Calculated properties

r2SCAN+rVV10 run on silanol-terminated SiO2 (α-cristobalite, (101) face) with 4.9 single ≡Si–OH sites per nm², O atom (in C3H10NOSi; bonded to H and Si; accepting an H bond from O, donating an H bond to O) of the adsorbed product of the step O-SiMe2(NMe2)* + H2O → O-SiMe(NMe2)(OH)* + CH4 (earlier: SiMe2(NMe2)2 binds at O-H and loses NMe2 as HNMe2), surface coverage 0.61 nm⁻² (remark: the product may have lower forms) finished: interatomic distance between bonded O and H atoms = 0.97 angstrom, interatomic distance between bonded O and Si atoms = 1.65 angstrom, H···acceptor distance of the hydrogen bond accepted from O = 1.80 angstrom, length of the hydrogen bond donated to oxygen, measured between H and the acceptor = 1.91 angstrom, z − z(top heavy atom of the adsorbate-free surface) = 1.1 angstrom